formula & space group & functional & energy of mixing from NaCl and LiCl in the Fm-3m structure [meV/atom] \\
\hline
LiNaCl2 & P4/mmm & r²SCAN & 34.67 \\